Calculated properties

hybrid DFT (HSE06) predicts that SnS3 (P21/m) has a calculated E_g (direct) of 0.90 eV and a calculated band gap including spin-orbit coupling of 0.83 eV. the study of doping limits (r2SCAN+rVV10, against HSE06's band edges) gives Ca2Cd3Se5 (I-4m2) an n-type Fermi-level pinning position below the conduction band edge of -0.28 eV, a p-type doping limit above the VBM of 0.34 eV and a larger of the n-type and p-type doping limits of 0.34 eV.